First-principles data

| Compound | Case | Method | Remark | top of the proposed energy profile, with the gas-phase reactant as the zero of energy [eV] |
|---|---|---|---|---|
| reaction SiH$_3$N(CH$_3$)$_2$* → SiH$_2$N(CH$_3$)$_2$* + H* on Si-terminated CoSi$_2$(111) precovered with 6.3 CH$_2$CHCH$_2$ per nm² | A = 1.12 nm² | RPBE//rev-vdW-DF2 | the surface itself rearranges; the search may have missed a lower arrangement of the layer; no saddle, and the path may rise further | 2.81 |
| dissociation of adsorbed MoO$_2$I$_2$ into adsorbed MoO$_2$I and I on Si-precovered Mo(110) (10.7 Si atoms per nm²) | A = 1.12 nm² | RPBE//rev-vdW-DF2 | no saddle, and the path may rise further; a reactant or product has no intact minimum | -1.41 |